DFT results

Crystal  Space group  System  Method  Result
SrMg2As2  P-3m1  -  r2SCAN meta-GGA  enthalpy of formation -1.17 eV/atom
tetragonal HfAlC₂  P4/mmm  Zn replacing Al (Zn_Al), 1 in 8  PBEsol+SOC  substitution energy E_sub 2.13 eV